Simulation summary

interstitial Sr atom in organosilicate glass (SiCOH) with 25% CH$_2$ bridges, charge state 0, ground-state site in each structural model, averaged over models by r2SCAN (remark: this method missed its lab check; the glass is a bond-switching model) → minimum interatomic distance to Sr 2.33 Å
interstitial metal atom, Sr, in organosilicate low-k dielectric (SiCOH) with [CH3]/[Si] = 2/3, charge state +1, ground-state site in each structural model, averaged over models by r2SCAN (remark: this method missed its lab check; the glass is a bond-switching model) → minimum interatomic distance to Sr 2.65 Å
single interstitial Sr atom in a-Al$_2$O$_3$, charge state +2, ground-state site in each structural model, averaged over models by r2SCAN (remark: this method missed its lab check; a learned potential made the glass) → minimum interatomic distance to Sr 2.35 Å